Simulation summary

NaCl-type ZnO with Al on 12.5% of cation sites, compensated by 6.25% cation-site vacancies (stress-free, one quasi-random Zn39Al6O48 cell) was studied in r2SCAN+rVV10, where its mean qB(Zn) equals 1.34 e, its mean qB(Al) equals 2.58 e and its mean qB(O) equals -1.41 e. Within r2SCAN+rVV10, rock salt Zn0.67Mg0.33O with Be on 4.17% of the cation sites (stress-free, one quasi-random Zn30Mg16Be2O48 cell) is found to have a mean qB(Zn) of 1.32 e, a mean qB(Mg) of 1.75 e, a mean qB(Be) of 1.76 e and a mean qB(O) of -1.48 e. Within r2SCAN+rVV10, zb-ZnO:Co with Co on 8.33% of cation sites (stress-free, one quasi-random Zn44Co4O48 cell) (remark: an electronic state is unsure) is found to have a mean qB(Zn) of 1.28 e, a mean qB(Co) of 1.27 e and a mean qB(O) of -1.28 e. cubic zinc-blende ZnO with 16.7% of the cations substituted by Na and 16.7% by Ga (stress-free, one quasi-random Zn32Na8Ga8O48 cell) was studied in r2SCAN+rVV10, where its mean qB(Zn) equals 1.27 e, its mean qB(Ga) equals 1.90 e, its mean qB(Na) equals 0.85 e and its mean qB(O) equals -1.31 e. Si-substituted Zn0.67Mg0.33O in the zinc blende structure, 2.08% of cation sites, charge-balanced by empty cation sites (2.08% of cation sites) (stress-free, one quasi-random Zn30Mg16SiO48 cell) was studied in r2SCAN+rVV10, where its mean qB(Zn) equals 1.27 e, its mean qB(Mg) equals 1.73 e, its mean qB(Si) equals 3.29 e and its mean qB(O) equals -1.44 e. Within r2SCAN+rVV10, NaCl-type Zn0.67Mg0.33O with In on 12.5% of cation sites, compensated by 6.25% cation-site vacancies (stress-free, one quasi-random Zn23Mg16In6O48 cell) is found to have a mean qB(Zn) of 1.32 e, a mean qB(Mg) of 1.75 e, a mean qB(In) of 1.91 e and a mean qB(O) of -1.45 e.